Calculated properties

Calculations on SrPtGaGe2 [I-4m2, no. 119] with r2SCAN meta-GGA yield a product of resistivity and electron mean free path along the least favourable axis of 33.6 ×10⁻¹⁶ Ω m².
Calculations on Ca2Y2Au3 [R-3m, no. 166] with r2SCAN meta-GGA yield a product of resistivity and electron mean free path along the least favourable axis of 23.2 ×10⁻¹⁶ Ω m².
With r2SCAN meta-GGA, we obtain for ZnGa [Cmcm, no. 63] a product of resistivity and electron mean free path along the least favourable axis of 10.3 ×10⁻¹⁶ Ω m².
With r2SCAN meta-GGA, we obtain for BaMgAu4Ga2 [R-3m, no. 166] a product of resistivity and electron mean free path along the least favourable axis of 40.7 ×10⁻¹⁶ Ω m².
With r2SCAN meta-GGA, we obtain for Na3CoMn3S8 [R-3m] a product of resistivity and electron mean free path along the least favourable axis of 143 ×10⁻¹⁶ Ω m² and a degree of spin polarization of the current of 31 %.
Calculations on Nb4AuC2 [Cmcm, no. 63] with r2SCAN meta-GGA yield a product of resistivity and electron mean free path along the least favourable axis of 42.2 ×10⁻¹⁶ Ω m².
Calculations on AgPdBr5 [C2/c, no. 15] with r2SCAN+rVV10 yield a product of resistivity and electron mean free path along the least favourable axis of 419 ×10⁻¹⁶ Ω m².
With r2SCAN+U, we obtain for Ca2NiCoO6 [I4/m, no. 87] a product of resistivity and electron mean free path along the least favourable axis of 50.2 ×10⁻¹⁶ Ω m² and a degree of spin polarization of the current of 100 %.
With r2SCAN meta-GGA, we obtain for YMg3Ni [P21/m] a product of resistivity and electron mean free path along the least favourable axis of 28.8 ×10⁻¹⁶ Ω m².
Calculations on NbRhIn [P63/mmc] with r2SCAN meta-GGA yield a product of resistivity and electron mean free path along the least favourable axis of 17.9 ×10⁻¹⁶ Ω m².
With r2SCAN meta-GGA, we obtain for CrP [P63/mmc, no. 194] a product of resistivity and electron mean free path along the least favourable axis of 44.5 ×10⁻¹⁶ Ω m².
Calculations on Ba5Ni2 [C2/c, no. 15] with r2SCAN meta-GGA yield a product of resistivity and electron mean free path along the least favourable axis of 68.8 ×10⁻¹⁶ Ω m².
With r2SCAN meta-GGA, we obtain for V3MoB4 [Pmm2, no. 25] a product of resistivity and electron mean free path along the least favourable axis of 14.8 ×10⁻¹⁶ Ω m².
Calculations on Sr2Pt2Si [C2/c, no. 15] with r2SCAN meta-GGA yield a product of resistivity and electron mean free path along the least favourable axis of 72.7 ×10⁻¹⁶ Ω m².
With r2SCAN meta-GGA, we obtain for NiPt [Pm, no. 6] a product of resistivity and electron mean free path along the least favourable axis of 15.4 ×10⁻¹⁶ Ω m² and a degree of spin polarization of the current of 44 %.
With r2SCAN meta-GGA, we obtain for Ni5Zn4Al [P4/mmm, no. 123] a product of resistivity and electron mean free path along the least favourable axis of 12.8 ×10⁻¹⁶ Ω m².
Calculations on Rh2Se3 [P-31c, no. 163] with r2SCAN meta-GGA yield a product of resistivity and electron mean free path along the least favourable axis of 76.6 ×10⁻¹⁶ Ω m².
With r2SCAN meta-GGA, we obtain for Rh4Pt [Immm, no. 71] a product of resistivity and electron mean free path along the least favourable axis of 4.26 ×10⁻¹⁶ Ω m².
With r2SCAN meta-GGA, we obtain for La4Ir [Cmce, no. 64] a product of resistivity and electron mean free path along the least favourable axis of 31.7 ×10⁻¹⁶ Ω m² and a degree of spin polarization of the current of 9 %.
Calculations on YMgNi2In4 [Amm2, no. 38] with r2SCAN meta-GGA yield a product of resistivity and electron mean free path along the least favourable axis of 21.4 ×10⁻¹⁶ Ω m².
With r2SCAN meta-GGA, we obtain for RuPtGaAl [Pmmm] a product of resistivity and electron mean free path along the least favourable axis of 21.4 ×10⁻¹⁶ Ω m².
Calculations on Ti2Pd3 [Cmcm, no. 63] with r2SCAN meta-GGA yield a product of resistivity and electron mean free path along the least favourable axis of 22.4 ×10⁻¹⁶ Ω m².
With r2SCAN meta-GGA, we obtain for La2Pd3AgSb4 [P-4m2] a product of resistivity and electron mean free path along the least favourable axis of 31.9 ×10⁻¹⁶ Ω m².
Calculations on Co3Ni2Ir2 [C2/m, no. 12] with r2SCAN meta-GGA yield a product of resistivity and electron mean free path along the least favourable axis of 12.1 ×10⁻¹⁶ Ω m² and a degree of spin polarization of the current of 34 %.
With r2SCAN+rVV10, we obtain for HfVTe4 [P2/m] a product of resistivity and electron mean free path along the least favourable axis of 53.7 ×10⁻¹⁶ Ω m² and a degree of spin polarization of the current of -26 %.
With r2SCAN+rVV10, we obtain for BaAlBi2 [Cmcm, no. 63] a product of resistivity and electron mean free path along the least favourable axis of 138 ×10⁻¹⁶ Ω m².
With r2SCAN meta-GGA, we obtain for Pd3AgAu12 [P4/mmm, no. 123] a product of resistivity and electron mean free path along the least favourable axis of 11.0 ×10⁻¹⁶ Ω m².
With r2SCAN meta-GGA, we obtain for Ag5SbO4 [C2/m, no. 12] a product of resistivity and electron mean free path along the least favourable axis of 103 ×10⁻¹⁶ Ω m².
Calculations on VPt2Zn [P4/mmm, no. 123] with r2SCAN meta-GGA yield a product of resistivity and electron mean free path along the least favourable axis of 16.9 ×10⁻¹⁶ Ω m².
With r2SCAN+rVV10, we obtain for InSn4Se5 [Immm, no. 71] a product of resistivity and electron mean free path along the least favourable axis of 59.0 ×10⁻¹⁶ Ω m².
Calculations on Zr3Sb [I-4, no. 82] with r2SCAN meta-GGA yield a product of resistivity and electron mean free path along the least favourable axis of 56.6 ×10⁻¹⁶ Ω m².
With r2SCAN meta-GGA, we obtain for Na2CePaS4 [P2/m, no. 10] a product of resistivity and electron mean free path along the least favourable axis of 173 ×10⁻¹⁶ Ω m².